Task: estimate the r2SCAN with HSE06 band edges result for O-site N (N_O) in BiO7Y3 (space group P-1) (site 2i at 0.3 0.07 0.51, in equilibrium with the phases into which the crystal would decompose).
Answer: formation energy with Fermi level at valence band top (charge +3) 0.73 eV, formation energy with Fermi level at valence band top (charge +2) 1.93 eV, formation energy with Fermi level at valence band top (charge +1) 3.11 eV and formation energy with Fermi level at valence band top (charge -1) 7.43 eV

Q: What does DFT (r2SCAN) give for a neutral missing Al atom (v_Al) in Al3NdNi2 (space group P6/mmm) (Al-rich)?
A: The unrelaxed formation energy is 2.55 eV and the change of net moment without 4f moments is 0.0 μB.

Q: What does DFT (r2SCAN) give for a complex of O-site S and the H interstitial (S_O–H_i) in quartz (O2Si) (space group P3_221)?
A: The binding energy (positive if they attract) (S_O(0) + H_i(+1) → S_O–H_i(+1)) is 0.40 eV and the binding energy (positive if they attract) (S_O(0) + H_i(-1) → S_O–H_i(-1)) is 0.57 eV.

Q: What does hybrid DFT (HSE06) give for a (110)-oriented surface of CdGe2P4Zn (space group I-4) (top layer CdGeP2, then P, from the bulk band edges)?
A: The electron affinity is 3.74 eV.

Q: What does r2SCAN+rVV10 with HSE06 band edges give for the H interstitial (H_i) in CdInPS (space group R3m) (in the growth that favours it most) (remark: further charges may be stable)?
A: The formation energy with Fermi level at valence band top (charge +1) is 0.40 eV and the formation energy with Fermi level at valence band top (charge -1) is 3.50 eV.

Q: What does r2SCAN+rVV10 give for LaHP2O7·3H2O (space group Aea2)?
A: The exfoliation energy is 28.7 meV/Å², the exfoliation energy is 33 meV/atom, the exfoliation energy without relaxing the layer is 44.2 meV/Å² and the layer ionisation energy is 7.62 eV.

Task: estimate the RPA+ on HSE06's orbitals result for interstitial Be (Be_i) diffusion in zincblende TeZn (doubly positive) (remark: this method missed its lab check).
Answer: migration barrier (in all three dimensions) 0.86 eV

Task: estimate the DFT (r2SCAN) result for a (001)-oriented surface of RhZnZr (space group Cmcm) (top layer half a layer of Zn, then ZrRh).
Answer: work function 4.11 eV

Task: estimate the DFT (r2SCAN) result for a (001)-oriented surface of B2CLaPt2 (space group I4/mmm) (top layer B, then 2 Pt).
Answer: work function 5.26 eV

Task: estimate the DFT (r2SCAN) result for a complex of O-site Cl and Al-site Zr (Cl_O–Zr_Al) in sapphire (Al2O3).
Answer: binding energy (positive if they attract) (Cl_O(+1) + Zr_Al(+1) → Cl_O–Zr_Al(+2)) -0.32 eV, binding energy (positive if they attract) (Cl_O(+1) + Zr_Al(0) → Cl_O–Zr_Al(+1)) 0.37 eV and binding energy (positive if they attract) (Cl_O(+1) + Zr_Al(-1) → Cl_O–Zr_Al(0)) 1.10 eV

Q: What does r2SCAN+rVV10 with HSE06 band edges give for an In-on-Sc antisite defect (In_Sc) in InScTe3 (space group Cmc2_1) (in the growth that favours it most)?
A: The formation energy with Fermi level in mid gap is 0.13 eV.

Task: estimate the r2SCAN+rVV10 result for a random substitutional alloy of InGaSe (In fraction 0.625) (space group R3m).
Answer: mean nearest neighbour distances (In–In) 2.77 Å, mean nearest neighbour distances (In–Ga) 2.62 Å, mean nearest neighbour distances (In–Se) 2.64 Å, mean nearest neighbour distances (Ga–Ga) 2.47 Å and mean nearest neighbour distances (Ga–Se) 2.47 Å

Task: estimate the hybrid DFT (HSE06) result for a native Ge interstitial (Ge_i) in layered monoclinic GeSe2 (remark: further charges may be stable).
Answer: transition level above valence band (+2/0) 1.17 eV and transition level below conduction band (+2/0) 1.34 eV

Task: estimate the r2SCAN+rVV10 result for a neutral Te vacancy in Y2MoTe3O12 (space group Pnma) (site 8d at 0.17 0.59 0.73, Te-rich).
Answer: formation energy 5.77 eV

Q: What does r2SCAN+rVV10 with HSE06 band edges give for Mo-site Ni (Ni_Mo) in MoO3-II (space group P2_1/m)?
A: The transition level above valence band (-2/-3) is 3.12 eV and the transition level below conduction band (-2/-3) is 0.17 eV.

Q: What does r2SCAN+rVV10 with HSE06 band edges give for Te-site Sb (Sb_Te) in BiSiTe3 (space group R-3) (in the growth that favours it most)?
A: The formation energy with Fermi level in mid gap is 0.29 eV.

Q: What does r2SCAN+rVV10 with HSE06 band edges give for a native Te interstitial (Te_i) in Cd2HgTe3 (space group Cmc2_1)?
A: The zero phonon line (electron capture at charge +1) is 0.79 eV, the relaxation energy (electron capture at charge +1) is 0.30 eV, the emission peak if radiative (electron capture at charge +1) is 0.49 eV and the emission width at 300 K (electron capture at charge +1) is 0.29 eV.

Task: estimate the r2SCAN with HSE06 band edges result for P-site As (As_P) in BaGe2P2 (space group P4_2mc) (in the growth that favours it most).
Answer: formation energy with Fermi level in mid gap 0.07 eV

Task: estimate the DFT (r2SCAN) result for an isolated Bi impurity in NiSi2 (space group Fm-3m) (remark: it replaces Si; with a chemical potential of -0.1 eV for the replaced atom).
Answer: heat of solution from its element 3.02 eV

Task: estimate the r2SCAN+rVV10 result for Bi2S5Sn2 (space group P-3m1).
Answer: theoretical least direct gap with spin-orbit coupling 0.37 eV

Task: estimate the r2SCAN+rVV10 with HSE06 band edges result for a Pa-on-Sn antisite defect (Pa_Sn) in K3PaS6Sn2 (space group C2/m) (remark: further charges may be stable).
Answer: unpaired electrons (charge +3) 0.00, unpaired electrons (charge +2) 1 and unpaired electrons (charge 0) 3

Q: What does r2SCAN+rVV10 give for a random substitutional alloy of Hf0.857Mo0.143S2 (space group P-3m1)?
A: The formation energy is -1.62 eV per atom.

Task: estimate the hybrid DFT (HSE06) result for a (100)-oriented surface of P3Ru (space group P-1) (top layer P, then 2 P, from the bulk band edges).
Answer: electron affinity 3.72 eV

Task: estimate the DFT (r2SCAN) result for CaFe2O4-type BaGd2O4.
Answer: magnetic moment 0.00 μB per atom

Task: estimate the r2SCAN+rVV10 with HSE06 band edges result for N on Te's site in Ga2TeSe2 (space group I41md) (in the growth that favours it most).
Answer: formation energy with Fermi level in mid gap 3.25 eV

Task: estimate the hybrid DFT (HSE06) result for Ga on Si's site next to a vacancy of Si in diamond cubic Si (space group Fd-3m) (remark: shallow levels aren't counted).
Answer: highest stable charge 1 e and lowest stable charge -1 e

Q: What does r2SCAN with HSE06 band edges give for a missing F atom (v_F) in Bi2F2O9Rb2Se3 (space group Cm) (in the growth that favours it most) (remark: further charges may be stable)?
A: The formation energy with Fermi level in mid gap is 0.92 eV.

Task: estimate the hybrid DFT (HSE06) result for S-site P (P_S) in NbS4 (space group C2/c) (site 8f at 0.25 0.44 0.56).
Answer: transition level above valence band (0/-1) 0.71 eV and transition level below conduction band (0/-1) 0.90 eV

Task: estimate the hybrid DFT (HSE06) result for Mg on Al's site next to a vacancy of N in wurtzite AlN (space group P63mc).
Answer: net spin moment (charge +2) 0 μB, net spin moment (charge +1) 1 μB, net spin moment (charge 0) 0 μB, net spin moment (charge -1) 1 μB and net spin moment (charge -2) 0 μB

Task: estimate the DFT (r2SCAN) result for a complex of a missing O atom and the H interstitial (v_O–H_i) in O4SiZr (space group I4_1/amd) (remark: the atom fills the vacancy).
Answer: metastable transition level above valence band (+2/+1) -0.20 eV and metastable transition level above valence band (+1/0) 4.64 eV

Task: estimate the r2SCAN+rVV10 with HSE06 band edges result for Br-site O (O_Br) in As3BrHg2 (space group C2/c).
Answer: emission width at 300 K (hole capture at charge -1) 0.28 eV

Task: estimate the r2SCAN with HSE06 band edges result for a missing O atom (v_O) in O7PbTi3 (space group P2_1/m) (site 2e at 0.83 0.25 0.94) (remark: further charges may be stable).
Answer: transition level above valence band (+2/0) 2.55 eV and transition level below conduction band (+2/0) 0.77 eV